Calculated properties

* bare monoclinic HfO2(-111), C atom (in C4H12NSi; bonded to 3 H and N; one of 2 alike) of reacted SiMe2(NMe2)2 (split into C4H12NSi (on Hf and O) and C2H6N (on Hf)), coverage 0.76 per nm²: PBEsol ΔSCF on r2SCAN+rVV10 geometries (remark: not checked against measurements; other products may be lower) C 1s binding energy shift relative to C bonded to 3 H and one N in gas-phase SiMe2(NMe2)2 0.22 eV
* thermal ALD of tungsten on W(110) with WO₂Cl₂ as the precursor and 1,3-cyclohexadiene as the co-reactant, doses: 10 Pa for 2 s then 100 Pa for 10 s, with 5 s purges, chd: 1,3-cyclohexadiene: a mean-field microkinetic model on RPBE//rev-vdW-DF2 (worse than guessing on published processes) (remark: this model missed its lab check; saturation is unsure, as dense layers rebuild the surface; no growth of W; that may be false, as this functional puts deposition too far uphill) net W deposition per ALD cycle at 100 °C 0.00 atoms/nm², net W deposition per ALD cycle at 200 °C 0.00 atoms/nm², net W deposition per ALD cycle at 300 °C 0.00 atoms/nm², net W deposition per ALD cycle at 400 °C 0.00 atoms/nm²
* gas-phase oxidative addition Rh(EtCp) + H2O → RhH(EtCp)(OH): r2SCAN-D4//ωB97X-D3(BJ) (remark: the same calculation in ωB97M-V missed its lab check on activation energies) activation enthalpy at 298 K relative to the separated reactants on the singlet surface -18.7 kJ/mol
* 1T-hafnium disulphide, I-for-S substitution (I(S)): r2SCAN+rVV10 with HSE06 band edges + a hydrogenic model with r2SCAN's band mass (remark: this method missed its lab check) E(0/1+) - E_VBM 1.83 eV, E_CBM - E(0/1+) 0.02 eV
* Hf in place of one Ni atom 1.7 Å below the ferromagnetic Ni(100) surface: rev-vdW-DF2 height h of Hf above the top atoms of the bare surface -1.57 angstrom, off-site relaxation distance of hafnium 0.12 angstrom, Hf–Ni nearest-neighbour distance 2.51 angstrom, net charge on hafnium (Bader partitioning) 1.39 e, change in the total magnetic moment of the slab -3.7 Bohr magnetons, largest atomic displacement in the host lattice 0.19 angstrom
* amorphous gallium zinc oxide with an atomic Ga:Zn ratio of 1:5, Zn atom (bonded to 4 O; 3.39 Å from the defect) at interstitial H (charge -1; as a hydroxyl; nearest metals Zn at 2.5 Å, Zn at 2.5 Å, Zn at 2.6 Å, Zn at 2.6 Å and Zn at 2.9 Å): HSE06 on r2SCAN geometries (remark: such values missed their lab check; a learned potential made the glass; it may ionize in a larger cell; metals trap two of the electrons, and in HSE06 such forms are almost never as stable as charge +1; includes a lasting rearrangement of the glass) ⁶⁷Zn quadrupole coupling constant (C_Q) 19.0 MHz
* zirconium oxide (P4₂/nmc), tetragonal phase, tensile loading in the [100] direction, all other stress components relaxed: r2SCAN (remark: past the first instability in r2SCAN) volume change at 2.5% tensile strain 0.9 %, volume change at 5% tensile strain 1.9 %, volume change at 7.5% tensile strain 3.3 %, volume change at 10% tensile strain 4.9 %, volume change at 12.5% tensile strain 6.9 %, volume change at 15% tensile strain 9.5 %
* indium(III) phosphide (P6₃mc), wurtzite phase, under pure shear stress on the (0001) plane in the [1-100] direction: PBEsol τ_true(γ = 1.4%) 0.36 GPa, τ_true(γ = 3.5%) 0.92 GPa, τ_true(γ = 7%) 1.81 GPa, τ_true(γ = 10.5%) 2.64 GPa, τ_true(γ = 14%) 3.36 GPa, τ_true(γ = 17.5%) 3.97 GPa
* gaseous SiCl2(NH2), name: amidodichlorosilicon: G0W0@ωB97X-D3(BJ)//ωB97X-D3(BJ) (remark: not checked against measurements) E_B of occupied level 13 (numbered from the HOMO, degenerate levels grouped) 17.7 eV, E_B of occupied level 14 (numbered from the HOMO, degenerate levels grouped) 17.9 eV, E_B of occupied level 15 (numbered from the HOMO, degenerate levels grouped) 25.2 eV, E_B of occupied level 16 (numbered from the HOMO, degenerate levels grouped) 25.7 eV, E_B of occupied level 17 (numbered from the HOMO, degenerate levels grouped) 27.7 eV
* Al1 In1 P2 (P-4m2), H-for-P substitution (H(P)): r2SCAN with HSE06 band edges (remark: a charge may not be stable) E(2-/1-) - E_VBM 2.04 eV, E_CBM - E(2-/1-) 0.23 eV
* bare MgO (100) substrate, C atom (bonded to 2 C and F, and to Mg of the surface) of intact adsorbed hexafluorobutadiene, coverage = 0.71/nm2: PBEsol ΔSCF on r2SCAN+rVV10 geometries (remark: its lab check passed, but had no case like this; at best metastable, as a reacted form is lower) E_B(C 1s) (adsorbate-free surface E_vac = 0, calibrated to one experimental line) 290.25 eV
* a-SiO₂ slab with a surface OH concentration of 4.1 per nm², reaction O-H* + O-Zr(NEt2)3* → (O)2Zr(NEt2)2* + HNEt2 (later ligand exchange; following O-H* + Zr(NEt2)4 → O-Zr(NEt2)3* + HNEt2; the grafted Zr is bonded to one O of the surface), simulation box cross-sectional area: 1.45 nm2: r2SCAN+rVV10 (remark: this method missed its lab check on barriers; may be largely strain; one patch of a glass that a learned potential made) E_a 0.08 eV, reverse activation energy relative to the adsorbed products 0.66 eV, overall energy barrier including desorption (largest rise from any state to a subsequent one) 0.51 eV
* Ga:CdS in the wurtzite (P6₃mc) structure at [Ga] = 2.8×10²⁰ cm⁻³, i.e. 1.39% of the Cd sites, periodically repeated neutral impurity, at the pure host's r2SCAN+rVV10 lattice constants, SOC not included: r2SCAN (remark: not checked against measurements) Fermi energy above the conduction band edge for jellium doping of the pure host to the same electron density 0.680 eV
* hydroxylated α-Al₂O₃(0001), with 15.3 bridging OH per nm², reaction O-H* + NbF5 → O-NbF4* + HF (first ligand exchange), simulation box cross-sectional area: 1.37 nm2: RPBE//r2SCAN+rVV10 (remark: r2SCAN+rVV10 missed its lab check on barriers) barrier height measured from the separated reactants 0.63 eV, reverse activation energy relative to the adsorbed products 1.19 eV, overall energy barrier including desorption (largest rise from any state to a subsequent one) 1.06 eV
* amorphous indium zinc oxide with an atomic In:Zn ratio of 2:1, Zn atom (bonded to 4 O; 3.90 Å from the defect) at an O vacancy (charge +2; the missing O was bonded to 2 In and 1 Zn; nearest metals In at 2.4 Å, Zn at 2.6 Å, In at 2.8 Å, In at 3.0 Å and In at 3.1 Å): r2SCAN (remark: not checked against measurements; a learned potential made the glass; without the cell's charged background, about 0.2 eV higher per unit of positive charge; with the core hole its sign may differ) Zn 1s binding energy shift without final-state effects, relative to the Zn average in the defect-free film -0.29 eV, Zn 1s binding energy shift without final-state effects, relative to the same atom in the absence of the defect -0.21 eV
* TS-4 in the aqueous HF₂⁻ etching of SiO₂, modelled as Si-O bond cleavage in the SiF₃-OSi(OH)₃ cluster, 6 further explicit waters, etchant at 1 mol/L, associative path; at this point: Si-O breaks: ωB97M-V/SMD//B3LYP-D4 Si(central)–O(leaving) Wiberg index 0.04, IAO partial charge of the central Si 2.08 e, charge of the departing O atom in the intrinsic atomic orbital basis -0.90 e
* hydroxylated bixbyite In2O3(111), with 3.4 bridging OH per nm², Cl atom (in AlCl2; bonded to Al) of the adsorbed product of the step O-H* + AlCl3 → O-AlCl2* + HCl, coverage 0.56 per nm²: r2SCAN ΔSCF on r2SCAN+rVV10 geometries (remark: its lab check passed, but had no case like this; the product may have lower forms) E_B(Cl 2p3/2) (adsorbate-free surface E_vac = 0, calibrated to one experimental line) 203.23 eV
* amorphous gallium zinc oxide with an atomic Ga:Zn ratio of 1:1, O atom (bonded to 2 Ga and 1 Zn; 2.91 Å from the defect) at interstitial H (charge -1; as H on metal; nearest metals Zn at 1.7 Å, Zn at 1.7 Å, Zn at 3.2 Å, Ga at 3.3 Å and Ga at 3.3 Å): r2SCAN (remark: not checked against measurements; a learned potential made the glass; usually not the lowest form at this charge; without the cell's charged background, about 0.2 eV higher per unit of positive charge; with the core hole its sign may differ) O 1s binding energy shift without final-state effects, relative to the O average in the defect-free film 0.23 eV, O 1s binding energy shift without final-state effects, relative to the same atom in the absence of the defect 0.00 eV
* Ge dangling bond, two Ge and one Si backbonds, near the SiO₂/Si₀.₂₅Ge₀.₇₅(001) interface with relaxed Si₀.₂₅Ge₀.₇₅, 0.5 Å into the Si0.25Ge0.75 from interface 2, total charge 0, reaction: Ge-H + HF → Ge-F + H2: r2SCAN+rVV10 (remark: one path at one site in one model; the products have a lower arrangement; not checked against measurements) reverse activation energy 1.04 eV, reaction energy (negative = exothermic) 0.54 eV
* gaseous SnH2Br, name: bromodihydridotin: G0W0@ωB97X-D3(BJ)//ωB97X-D3(BJ) (remark: not checked against measurements) E_B of occupied level 1 (numbered from the HOMO, degenerate levels grouped) 8.8 eV, E_B of occupied level 2 (numbered from the HOMO, degenerate levels grouped) 10.6 eV, E_B of occupied level 3 (numbered from the HOMO, degenerate levels grouped) 10.8 eV, E_B of occupied level 4 (numbered from the HOMO, degenerate levels grouped) 11.1 eV, E_B of occupied level 5 (numbered from the HOMO, degenerate levels grouped) 11.9 eV, E_B of occupied level 6 (numbered from the HOMO, degenerate levels grouped) 12.2 eV
* HfO₂/SiO₂ on (001) Si₀.₇₅Ge₀.₂₅ coherently strained to silicon, Si atom (bonded to 3 Si at 2.35 to 2.37 Å and 1 Ge at 2.39 Å; 3.9 Å from the defect's centre; 7.3 Å into the Si0.75Ge0.25 from the Si0.75Ge0.25/SiO2 interface at the channel's upper face) at a Si vacancy (charge 0; spin moment 2 μB; 7.3 Å into the Si0.75Ge0.25 from the Si0.75Ge0.25/SiO2 interface at the channel's upper face) in a stack: HSE06 ΔSCF (remark: atoms' shifts narrowly missed their lab check; one small model of the interface; the alloy is an ordered stand-in; the mean of any spin-split line; the frozen core made Si's shifts 12% too large in test molecules) Si 2p binding energy minus its average over interior sites of the Si₀.₇₅Ge₀.₂₅ without the defect -0.11 eV
* adsorbed H atom on Si-precovered Mo(321), Si precoverage 5.4 × 10¹⁴ cm⁻², slab area 1.11 × 10⁻¹⁴ cm² per cell: r2SCAN+rVV10//rev-vdW-DF2 (remark: the same calculation in rev-vdW-DF2 missed its lab check on clean surfaces) formation energy with H₂(g) as the reference state -0.76 eV, change in E_ads with respect to the pristine surface (positive = less strongly bound) 0.13 eV
* the sublimation 2 VF5(s) → V2F10(g), chain structure, space group Pnma, 8 formula units per primitive cell: rev-vdW-DF2 (remark: this method missed its lab check on differences between like compounds; this functional's sublimation energies depend on the pseudopotentials) Δ_subH at 298 K 56.6 kJ/mol
* anatase titania (I4₁/amd), Bi-for-Ti substitution (Bi(Ti)), total spin moment of 1 μB in the 0 charge state and 0 μB in the -1 charge state: HISS (remark: one charge is never the lowest (negative U); the host also self-traps holes; such barriers missed their lab check, and real ones can be far lower) classical barrier to hole trapping by the defect in charge state -1, from configuration-coordinate curves 1.07 eV, ΔE_b for h⁺ capture (Marcus), initial charge state -1 0.85 eV